{"compound": "ordered Hf0.5Zr0.5O2(1 1 0) surface", "space_group": "I41/a", "system": "5.4 Å film", "method": "r2SCAN meta-GGA", "theoretical min. direct gap [eV]": 3.342}